Computed values

| crystal | space group | theory | volume [Å³/atom] |
|---|---|---|---|
| Ga4GeMg2 | I4/mmm | r2SCAN meta-GGA | 18.8 |